First-principles data

| compound | space group | case | functional | remark | result |
|---|---|---|---|---|---|
| Sn3S5Se | P3m1, No. 156 | ε_[11-20] = +2%, uniaxial | PET-OMAD-S+D3(BJ) (machine-learned potential) | - | strain energy 2.679 meV atom⁻¹; σ_uniaxial (tensile > 0) 1.960 GPa |
| wurtzite cadmium(II) selenide | - | ε_[0001] = +1%, uniaxial | DFT (PBE) | - | strain energy 0.418 meV atom⁻¹; σ_uniaxial (tensile > 0) 0.551 GPa |
| HfWTi2Si4 | Pm | +1.6% uniaxial strain along [100], other dimensions held | PET-MAD-S 1.6 (machine-learned potential) | - | strain energy 3.763 meV atom⁻¹; σ_uniaxial (tensile > 0) 4.920 GPa |
| rock salt stannous telluride | - | (0001) biaxial strain, ε = +0.75% | DFT (PBE) | - | strain energy 0.462 meV atom⁻¹; average in-plane stress (σ_xx + σ_yy)/2 (tensile > 0) 0.381 GPa |
| Cd2ZnSeTe2 | Imm2, No. 44 | (100) in-plane biaxial strain of +3%, no out-of-plane cell relaxation | Stillinger-Weber (force field) | - | strain energy 19.14 meV atom⁻¹; average in-plane stress (σ_xx + σ_yy)/2 (tensile > 0) 3.248 GPa |
| rutile zinc(II) fluoride | P42/mnm, No. 136 | ε_[001] = -1.5%, uniaxial | PBE+D3 | - | strain energy 0.993 meV atom⁻¹; σ_uniaxial (tensile > 0) -1.747 GPa |
| Ti2WMoSi4 | Pm, No. 6 | (001) biaxial strain, ε = +1% | PET-MAD-S 1.6 (machine-learned potential) | doubtful: it relaxed to a cell whose proportions differ from the given one's by over 8% | strain energy 2.909 meV atom⁻¹; average in-plane stress (σ_xx + σ_yy)/2 (tensile > 0) 3.198 GPa |
| InAlGa2O6 | Cm | +3.6% uniaxial strain along [100] | DFT (PBEsol) | - | strain energy 2.041 meV atom⁻¹; σ_uniaxial (tensile > 0) 1.286 GPa |
| GaAlSbBi | P3m1, No. 156 | (0001) biaxial strain, ε = +1.5% | WC | - | strain energy 4.240 meV atom⁻¹; average in-plane stress (σ_xx + σ_yy)/2 (tensile > 0) 1.515 GPa |
| Ge3Si11 | R3m | -1% uniaxial strain along [0001] | SevenNet-l3i5 (machine-learned potential) | - | strain energy 0.829 meV atom⁻¹; σ_uniaxial (tensile > 0) -1.263 GPa |
| Al2NP | R3m, No. 160 | ε = +2% along [1-100], all other strain components zero | PET-MAD-S 1.6 (machine-learned potential) | - | strain energy 3.745 meV atom⁻¹; σ_uniaxial (tensile > 0) 3.908 GPa |
| Ga3As2Sb | Imm2, No. 44 | (100) biaxial strain, ε = -3% | DFT (PBE) | - | strain energy 18.04 meV atom⁻¹; average in-plane stress (σ_xx + σ_yy)/2 (tensile > 0) -3.853 GPa |